Compound, Symmetry, Case, Method, Ionization potential [eV]
Cd1 Mg1 Se3 Zn1 (10-10), No. 186, 7.2 Å thick, HISS, 6.62